Crystal & Symmetry & Theory & Theoretical direct band gap [eV] & Density [g/cc] & Energy relative to competing phases [meV/atom] \\
\hline
Sr$_3$Ga$_2$O$_6$ (strontium gallium oxide) & R$\bar{3}$c, #167 & HSE06 & 4.57 & 4.65 & 20 \\